Computed values

Task: estimate the r2SCAN+rVV10 result for Al2SnTe in I-42d, tetragonal (600 K).
Answer: frequency at which the normalised accumulated lattice thermal conductivity for 100 nm crystallites reaches 50% 56 cm^-1 and frequency at which the normalised accumulated lattice thermal conductivity for 100 nm crystallites reaches 90% 91 cm^-1

Q: What does r2SCAN+rVV10 give for CrMo2Se2S4 in R3m (at 600 K)?
A: The frequency at which the normalised accumulated lattice thermal conductivity for 100 nm crystallites reaches 50% is 114 cm^-1 and the frequency at which the normalised accumulated lattice thermal conductivity for 100 nm crystallites reaches 90% is 172 cm^-1.

Q: What does r2SCAN+rVV10 give for Bi2Se3 in P21/m, monoclinic (300 K)?
A: The frequency at which the normalised accumulated lattice thermal conductivity for 100 nm crystallites reaches 50% is 29 cm^-1 and the frequency at which the normalised accumulated lattice thermal conductivity for 100 nm crystallites reaches 90% is 108 cm^-1.

Q: What does DFT (r2SCAN) give for RuSbAs in Pmn21 (at 300 K)?
A: The frequency at which the normalised accumulated lattice thermal conductivity for 100 nm crystallites reaches 50% is 116 cm^-1 and the frequency at which the normalised accumulated lattice thermal conductivity for 100 nm crystallites reaches 90% is 189 cm^-1.

Q: What does DFT (r2SCAN) give for Ca10(PO4)6Se in P-3 (at 300 K)?
A: The frequency at which the normalised accumulated lattice thermal conductivity for 100 nm crystallites reaches 50% is 73 cm^-1 and the frequency at which the normalised accumulated lattice thermal conductivity for 100 nm crystallites reaches 90% is 246 cm^-1.

Task: estimate the r2SCAN+U result for SrNi2(AsO4)2 in R-3 (at 300 K).
Answer: frequency at which the normalised accumulated lattice thermal conductivity for 100 nm crystallites reaches 50% 112 cm^-1 and frequency at which the normalised accumulated lattice thermal conductivity for 100 nm crystallites reaches 90% 368 cm^-1

Q: What does r2SCAN+rVV10 give for O2Se in P212121, orthorhombic (300 K)?
A: The frequency at which the normalised accumulated lattice thermal conductivity for 100 nm crystallites reaches 50% is 54 cm^-1 and the frequency at which the normalised accumulated lattice thermal conductivity for 100 nm crystallites reaches 90% is 487 cm^-1.

Q: What does DFT (r2SCAN) give for CaNbSbO6 in P-31c (at 600 K)?
A: The frequency at which the normalised accumulated lattice thermal conductivity for 100 nm crystallites reaches 50% is 76 cm^-1 and the frequency at which the normalised accumulated lattice thermal conductivity for 100 nm crystallites reaches 90% is 243 cm^-1.

Task: estimate the DFT (r2SCAN) result for Cu3F4H2O2 in P21/c, monoclinic (300 K).
Answer: frequency at which the normalised accumulated lattice thermal conductivity for 100 nm crystallites reaches 50% 63 cm^-1 and frequency at which the normalised accumulated lattice thermal conductivity for 100 nm crystallites reaches 90% 188 cm^-1

Q: What does DFT (r2SCAN) give for α-BeH2 (300 K)?
A: The frequency at which the normalised accumulated lattice thermal conductivity for 100 nm crystallites reaches 50% is 167 cm^-1 and the frequency at which the normalised accumulated lattice thermal conductivity for 100 nm crystallites reaches 90% is 351 cm^-1.

Task: estimate the r2SCAN+rVV10 result for Sr2BiGaS5 in Cmc21 (at 300 K).
Answer: frequency at which the normalised accumulated lattice thermal conductivity for 100 nm crystallites reaches 50% 47 cm^-1 and frequency at which the normalised accumulated lattice thermal conductivity for 100 nm crystallites reaches 90% 147 cm^-1

Task: estimate the r2SCAN+rVV10 result for Br3Ir in C2/m, monoclinic (300 K).
Answer: frequency at which the normalised accumulated lattice thermal conductivity for 100 nm crystallites reaches 50% 48 cm^-1 and frequency at which the normalised accumulated lattice thermal conductivity for 100 nm crystallites reaches 90% 99 cm^-1

Task: estimate the DFT (r2SCAN) result for GaLa2N3 in C2/c, monoclinic (300 K).
Answer: frequency at which the normalised accumulated lattice thermal conductivity for 100 nm crystallites reaches 50% 63 cm^-1 and frequency at which the normalised accumulated lattice thermal conductivity for 100 nm crystallites reaches 90% 269 cm^-1

Q: What does DFT (r2SCAN) give for La6O12W in R-3, rhombohedral (300 K)?
A: The frequency at which the normalised accumulated lattice thermal conductivity for 100 nm crystallites reaches 50% is 60 cm^-1 and the frequency at which the normalised accumulated lattice thermal conductivity for 100 nm crystallites reaches 90% is 161 cm^-1.

Q: What does r2SCAN+rVV10 give for AgBaSSe2Y in Cmcm, orthorhombic (600 K)?
A: The frequency at which the normalised accumulated lattice thermal conductivity for 100 nm crystallites reaches 50% is 47 cm^-1 and the frequency at which the normalised accumulated lattice thermal conductivity for 100 nm crystallites reaches 90% is 119 cm^-1.

Q: What does DFT (r2SCAN) give for In2O8SnTe in Cmmm, orthorhombic (600 K)?
A: The frequency at which the normalised accumulated lattice thermal conductivity for 100 nm crystallites reaches 50% is 106 cm^-1 and the frequency at which the normalised accumulated lattice thermal conductivity for 100 nm crystallites reaches 90% is 250 cm^-1.